Simulation summary

| Crystal | Symmetry | Case | Theory | Formation energy from the elements [eV atom⁻¹] |
|---|---|---|---|---|
| CuNaO₄Sc₂ | R-3m | superlattice with a 2 + 2 repeat | DFT-HSE06 | -2.66 |
| AsIn₂Sb | R3m | - | DFT-r2SCAN | -0.29 |